compound; symmetry; system; theory; result
Mo; Im-3m, cubic; randomly distributed Pd_Mo substitutional defects, N_defects/N_sites = 3.0/100; DFT (PBEsol); "closest Pd···Pd contact 2.80 Å; closest Pd···Mo contact 2.69 Å; closest Mo···Mo contact 2.60 Å"
W; Im-3m, cubic; randomly distributed Pd_W substitutional defects, N_defects/N_sites = 12.0/100; DFT (PBEsol); "closest Pd···Pd contact 2.72 Å; closest Pd···W contact 2.65 Å; closest W···W contact 2.60 Å"